DFT results

Within PBEsol against the same structure relaxed again, rock-salt hafnium nitride (compare: structure) is found to have a PBEsol energy above the lower-energy polymorph reported for this attempt of 19 meV/atom.
the ScHfN₂(01-13) surface (P-3m1) was studied in r²SCAN, where its surface formation energy equals 1.9 J/m^2.
Within r²SCAN, InIrO₄ (Cmmm) is found to have a mean atomic volume of 12 Å3/atom.
half-Heusler TiPtSn (F-43m) was studied in HSE, where its calculated minimum direct band gap equals 2.21 eV.
Within r²SCAN, RbCuZrS₃ (P2₁/m) is found to have a bulk elastic modulus of 41 GPa.
Ti₂PSe₂ (R-3m) was studied in GGA-PBEsol, where its shear modulus μ equals 34 GPa and its modulus of elasticity in tension equals 84 GPa.
Within GGA-PBEsol, Ti₃InGaB₄ (Pmn2₁) is found to have a calculated band gap of 0.0 eV.
Within r²SCAN, Ti₃TaNi₁₂ (P-6m2) is found to have a mean atomic volume of 12 Å3/atom.
Ru4GeSi3 (R3) was studied in r²SCAN, where its mean atomic volume equals 13 Å3/atom.
Mn₂FeRh₄Sb (I4₁/amd) was studied in r²SCAN, where its net magnetic moment μ equals 1.9 μB/atom.
Cd2Sn2SbAs3 (C2) was studied in HSE, where its calculated band gap equals 0.2 eV.
the LuHf₂Pt₃Sn₂Bi(310) surface (Cmc2₁) was studied in r²SCAN, where its surface formation energy equals 1.3 J/m^2.